Computed values

compound; theory; remark; result
BaF2(111)–Ag(001) interface; r2SCAN+rVV10; this method failed a lab check: a work of adhesion's change between two substrates; "work of separation 0.44 J m⁻²; min(W_sep, 2γ_metal) 0.44 J m⁻²; contact angle 131 °"
Cr2AlC(0001) [P6_3/mmc] on a BaMoO3(111) [Pm-3m] substrate; r2SCAN+rVV10; -; "work of separation 3.37 J m⁻²; minimum atom–atom distance between film and substrate 2.48 angstrom; V_CPD 0.70 eV"
KO(110) [Cmce] on a 6H SiC(10-10) substrate; r2SCAN+rVV10; -; "work of separation 1.64 J m⁻²; minimum atom–atom distance between film and substrate 1.73 angstrom; interface dipole (ID) -3.95 eV"
LaPb3(111) [Pm-3m] on an InGaO3(0001) [P6_3/mmc] substrate; r2SCAN+rVV10; this method failed a lab check: work of separation; work of separation 1.01 J m⁻²
W2C(010) [Pbcn] on a LiNbO2(0001) [P6_3/mmc] substrate; r2SCAN+rVV10; this method failed a lab check: work of separation; work of separation 1.21 J m⁻²
Nb3B2(100) [P4/mbm] on an Al(100) [Fm-3m] substrate; r2SCAN+rVV10; -; "work of separation 3.76 J m⁻²; minimum atom–atom distance between film and substrate 2.22 angstrom; V_CPD -0.33 eV"
YSe(100) [Fm-3m] on a Ni2Si(100) [Pnma] substrate; r2SCAN+rVV10; -; "work of separation 2.35 J m⁻²; minimum atom–atom distance between film and substrate 2.29 angstrom; V_CPD -1.74 eV"
Cmcm Ta3N5(110) on P63/mmc WSe2(0001); r2SCAN+rVV10; -; "work of separation 0.50 J m⁻²; minimum atom–atom distance between film and substrate 2.89 angstrom; interface dipole (ID) 0.59 eV"
NiSi(001) [Pnma] on a RbAlF4(001) [P4/mbm] substrate; r2SCAN+rVV10; this method failed a lab check: work of separation; work of separation 0.22 J m⁻²
AuSn(10-11) [P6_3/mmc] on a Ti4O5(001) [I4/m] substrate; r2SCAN+rVV10; -; "work of separation 1.42 J m⁻²; minimum atom–atom distance between film and substrate 2.62 angstrom; V_CPD 2.34 eV"
ZrSiSe(001) [P4/nmm] on a Nb3B2(100) [P4/mbm] substrate; r2SCAN+rVV10; -; "work of separation 1.61 J m⁻²; minimum atom–atom distance between film and substrate 2.48 angstrom; V_CPD 0.94 eV"
I-42d ZnSnSb2(110) on F-43m BN(110); r2SCAN+rVV10; -; "work of separation 0.24 J m⁻²; minimum atom–atom distance between film and substrate 2.18 angstrom; interface dipole (ID) -0.52 eV"
ZrAl3(101) [I4/mmm] on an InAs(110) [F-43m] substrate; r2SCAN+rVV10; this method failed a lab check: work of separation; work of separation 1.55 J m⁻²
P63/mmc V2AlC(0001) on Fm-3m GeTe(111); r2SCAN+rVV10; this method failed a lab check: work of separation; work of separation 2.81 J m⁻²
P21/c Ba3As14(010) on P63mc CdBr2(0001) [4H polytype]; r2SCAN+rVV10; -; "work of separation 0.05 J m⁻²; minimum atom–atom distance between film and substrate 3.32 angstrom; interface dipole (ID) 0.76 eV"
Aea2 Si2CN4(100) on P3121 GeO2(10-11); r2SCAN+rVV10; -; "work of separation 2.33 J m⁻²; minimum atom–atom distance between film and substrate 1.60 angstrom; interface dipole (ID) 0.29 eV"
Li3PO4(110)–W(110) interface; r2SCAN+rVV10; this method failed a lab check: a work of adhesion's change between two substrates; "work of separation 0.59 J m⁻²; min(W_sep, 2γ_metal) 0.59 J m⁻²; contact angle 148 °"
Fe2O3(0001) [R-3c] on a Sb2Te3(0001) [R-3m] substrate; r2SCAN+rVV10; -; "work of separation 0.61 J m⁻²; minimum atom–atom distance between film and substrate 2.76 angstrom; interface dipole (ID) 0.11 eV"
P63/m Sr3GaN3(0001) on R-3m YOF(0001); r2SCAN+rVV10; -; "work of separation 0.61 J m⁻²; minimum atom–atom distance between film and substrate 2.50 angstrom; interface dipole (ID) -0.13 eV"
Pm-3m ScAl3(111) on Cmc21 Al4CO4(110); r2SCAN+rVV10; this method failed a lab check: work of separation; work of separation 1.21 J m⁻²
Y2SiO5(001)–Os(0001) interface; r2SCAN+rVV10; this method failed a lab check: a work of adhesion's change between two substrates; "work of separation 1.08 J m⁻²; min(W_sep, 2γ_metal) 1.08 J m⁻²; contact angle 135 °"
Ti2C(100) [Fd-3m] on a Nb(110) [Im-3m] substrate; r2SCAN+rVV10; -; "work of separation 3.62 J m⁻²; minimum atom–atom distance between film and substrate 2.19 angstrom; V_CPD -0.86 eV"
Cu2HgSiTe4(110) [I-42m] on a Sb2TeSe2(0001) [R3m] substrate; r2SCAN+rVV10; -; "work of separation 0.27 J m⁻²; minimum atom–atom distance between film and substrate 2.55 angstrom"
GeTe(100) [Fm-3m] on a Ga2Te5(121) [I4/m] substrate; r2SCAN+rVV10; -; "work of separation 0.44 J m⁻²; minimum atom–atom distance between film and substrate 2.55 angstrom; interface dipole (ID) -0.76 eV"
Pb-terminated PbTiO3(100)–Cr(110) interface; r2SCAN+rVV10; "the interface didn't stay intact; this method failed a lab check: a work of adhesion's change between two substrates"; "work of separation 1.31 J m⁻²; min(W_sep, 2γ_metal) 1.31 J m⁻²; contact angle 126 °"
CaNb2O4(010) [Pbcm] on a LaBO3(011) [Pnma] substrate; r2SCAN+rVV10; -; "work of separation 2.42 J m⁻²; minimum atom–atom distance between film and substrate 2.27 angstrom; interface dipole (ID) 0.58 eV"
ErMg(110) [Pm-3m] on an AlSb(110) [F-43m] substrate; r2SCAN+rVV10; this method failed a lab check: work of separation; work of separation 1.72 J m⁻²
ErSb(100) [Fm-3m] on a HfO2(100) [Pca2_1] substrate; r2SCAN+rVV10; this method failed a lab check: work of separation; work of separation 1.20 J m⁻²
I4/m Nb4N5(001) on Fm-3m K2PtCl6(100); r2SCAN+rVV10; this method failed a lab check: work of separation; work of separation 1.08 J m⁻²
Hf5Si3(10-10) [P6_3/mcm] on a RbSmO2(10-14) [R-3m] substrate; r2SCAN+rVV10; this method failed a lab check: work of separation; work of separation 1.38 J m⁻²
Ti3InN(100) [Pm-3m] on a TiSe2(0001) [P-3m1] substrate; r2SCAN+rVV10; -; "work of separation 1.67 J m⁻²; minimum atom–atom distance between film and substrate 2.54 angstrom; V_CPD -1.77 eV"
MgTe(10-10) [P6_3mc] on a MgBr2(0001) [P-3m1] substrate; r2SCAN+rVV10; -; "work of separation 0.13 J m⁻²; minimum atom–atom distance between film and substrate 3.66 angstrom; interface dipole (ID) 0.19 eV"